First-principles data

| crystal | space group | functional | n(Hf 5d) per atom summed over filled states | barycentre of the filled part of the Hf 5d band referenced to the Fermi energy [eV] | n(Al 3p) per atom summed over filled states | barycentre of the filled part of the Al 3p band referenced to the Fermi energy [eV] |
|---|---|---|---|---|---|---|
| Al₈Hf | I4/mmm | DFT (r2SCAN) | 3.5 | -2.56 | 2.1 | -4.29 |